{"formula": "a-In-Zn-O (cation ratio In:Zn = 1:5)", "case": "Zn atom (with a share of the trapped electrons; neighbours O at 1.98, 2.00 and 2.18 Å; nearest metal Zn at 2.46 Å; 1.67 Å from the defect) at an O vacancy (charge 0; the missing O was bonded to 4 Zn; nearest metals Zn at 1.7 Å, Zn at 1.7 Å, Zn at 1.8 Å, Zn at 2.4 Å and Zn at 3.2 Å)", "xc": "DFT (r2SCAN)", "remark": "such values missed their lab check; a learned potential made the glass", "nuclear quadrupole coupling constant C_Q of ⁶⁷Zn [MHz]": 19.3, "asymmetry parameter η of the electric field gradient tensor": 0.42}